Q: What does PET-MAD-S 1.6 (machine-learned potential) give for Sr2Ga2Ge (space group C2/m, monoclinic)?
A: The lowest optical phonon at the zone centre (negative if imaginary) is 37.80 cm⁻¹.

Q: What does DFT-HSE06 give for Zr substituting for W (site 1 of 2) in TiTaW2Co12 (space group Amm2) (1 in 4)?
A: The substitution energy is -1.2 eV.

Q: What does r2SCAN+SOC give for Mg5Y3 (space group Cmmm)?
A: The density of states within about 0.4 eV of the Fermi level is 0.764 states/eV per atom.

Q: What does DFT-HSE06 give for YbPd2 (space group Fd-3m) (remark: 4f levels left out)?
A: The computed band gap is 0.0 eV.

Task: estimate the DFT-r2SCAN result for the BaRuIrAs2(100) surface (space group I-4m2, tetragonal) (6.1 Å thick layer).
Answer: work function 3.9 eV

Q: What does HSE06+D3 give for a substitutional selenium impurity at the iodine site (Se_I) (site 2 of 2) in SrI2 (space group R-3m, rhombohedral) (1-in-16 replacement)?
A: The lattice constant a is 4.813 Å, the lattice constant c is 42.25 Å, the mean distance from the doped site to its 3 nearest neighbours is 3.077 Å and the change in volume per atom is -0.469 %.

Q: What does HISS give for the (010) surface of Ba2AuCu (space group Amm2) (9.1 Å film) (remark: doubtful)?
A: The density of states within about 0.2 eV of the Fermi level is 0.694 states/eV per atom.

Task: estimate the DFT-HSE06 result for a substitutional bismuth impurity at the copper site (Bi_Cu) in chalcopyrite CuAlS2 (1-in-8 replacement).
Answer: computed widest gap near the Fermi level 1.362 eV and computed gap between filled and empty levels 1.362 eV
Experiment gives undoped CuAlS2 (chalcopyrite, I-42d) a band gap of 3.5 eV.

Task: estimate the DFT-PBEsol result for a neutral missing oxygen atom (v_O) (next to 1 Ge, 1 Hf and 1 Si) in HfGeSi2O8 (space group Immm, orthorhombic) (36-site supercell, all Δμ = 0 relative to the elemental phases).
Answer: formation energy 4.3 eV

Q: What does DFT-PBEsol give for Hf3Zr2MnGaSb2 (space group Amm2, orthorhombic)?
A: The Poisson's ratio (Hill average) is 0.321, the longitudinal speed of sound in a polycrystal is 4.172 km/s, the transverse speed of sound in a polycrystal is 2.141 km/s and the elastic Debye temperature is 260.9 K.

Q: What does DFT-r2SCAN give for a thin film exposing the (001) face of PtCu4 (ca. 7 Å thick, outermost copper exchanged for iron)?
A: The density of states within about 0.2 eV of the Fermi level is 0.625 states/eV per atom, the spin polarisation near the Fermi level is -57.00 % and the largest spin moment on one atom is 3.239 μB.

Task: estimate the DFT-r2SCAN result for SrLa3LiMg (space group I4/mmm).
Answer: density of states within about 0.4 eV of the Fermi level 1.341 states/eV per atom and energy of mixing from SrLa3Mg2 and SrLa3Li2 in the P4/mmm structure 1.819 meV/atom

Q: What does DFT-PBEsol give for the BaMgGa3(100) surface (space group I-4m2, tetragonal) (9.0 Å thick layer)?
A: The work function is 3.5 eV.

Task: estimate the DFT-PBEsol result for a substitutional iron impurity at the cobalt site (Fe_Co) in TiCoPdGa (space group F-43m, cubic) (1-in-8 replacement) (remark: doubtful).
Answer: density of states within about 0.4 eV of the Fermi level 0.777 states/eV per atom, spin polarisation near the Fermi level -8.76 %, net spin moment of the cell 2.358 μB and largest spin moment on one atom 1.532 μB

Q: What does DFT-r2SCAN give for the Ta2Co(100) surface (space group I4/mcm, tetragonal) (12.1 Å thick layer)?
A: The mean distance to the nearest neighbour is 2.522 Å, the distance between the film's outermost nuclei is 10.63 Å and the shortest distance between two atoms is 2.427 Å.

Task: estimate the DFT-r2SCAN result for the Ti6BP2(10-10) surface (space group P-62m, hexagonal) (11.3 Å thick layer).
Answer: density of states within about 0.2 eV of the Fermi level 0.970 states/eV per atom

Q: What does HSE06+D3(BJ) give for a substitutional chromium impurity at the gallium site (Cr_Ga) in beta-GaSe (1-in-16 replacement)?
A: The computed gap between filled and empty levels is 0.000 eV.

Q: What does DFT-PBEsol give for CdSn4Se5 (space group I4/mmm, tetragonal)?
A: The volume is 26 Å³/atom.

Task: estimate the DFT-PBEsol result for the (010) surface of ScRhGe (space group Pnma) (6.2 Å film).
Answer: density of states within about 0.2 eV of the Fermi level 0.626 states/eV per atom

Q: What does DFT (LDA) give for the AgAl5(10-10) surface (space group P-3m1, trigonal) (9.9 Å thick layer)?
A: The density of states within about 0.2 eV of the Fermi level is 0.378 states/eV per atom.

Task: estimate the OFR2 result for a substitutional iridium impurity at the silicon site (Ir_Si) in ZrNi2Si2 (space group I4/mmm, tetragonal) (1-in-10 replacement) (remark: doubtful: it includes the strain energy of another functional's geometry).
Answer: substitution energy 1.8 eV

Task: estimate the DFT-r2SCAN result for AgPb2ClBr4 (space group C2/m) (remark: without LO-TO splitting).
Answer: highest zone-center phonon frequency 165 cm-1

Task: estimate the DFT-r2SCAN result for BaTe (space group Pm-3m, cubic).
Answer: lattice constant a 4.242 Å

Q: What does r2SCAN+rVV10 give for the Co3PdNi(001) surface (space group Cmcm, orthorhombic) (8.1 Å thick layer) (remark: doubtful: it includes the strain energy of another functional's geometry)?
A: The surface energy is 2.3 J/m2.